transition-state theory on r²SCAN+rVV10 run on amorphous HfO2 with 6.7 OH/nm², GeCl4 adsorbed, 1.19 nm² cell, gas at 10 Pa (remark: not checked against measurements; one patch of a glass that a learned potential made) finished: log10 of the equilibrium site occupancy (fraction of sites) by the intact molecule at 250 °C, neglecting reactions = -1.7
transition-state theory on rev-vdW-DF2//r²SCAN+rVV10 run on clean TiN (100) facet, Mo(CO)6 adsorbed on a full inhibitor layer of iodoethane (bound by EtI → C2H5* + I*; 1.7 per nm²), less one molecule per cell,, 1.78 nm² cell (remark: not checked against measurements; its electronic state is in doubt; with estimated vibrations) finished: k_B T² d ln k_des/dT for molecular desorption at 250 °C = 0.98 eV, log10(k_des/s⁻¹) for molecular desorption at 150 °C = 7.2, log10(k_des/s⁻¹) for molecular desorption at 250 °C = 9.5, log10(k_des/s⁻¹) for molecular desorption at 350 °C = 11.0